Simulation summary

Crystal  Space group  Case  Theory  Minimum Al/Co site-exchange energy [eV]
ScCoAl<sub>5</sub>  P4/mmm  elements: Al and Co  DFT (r2SCAN)  2.75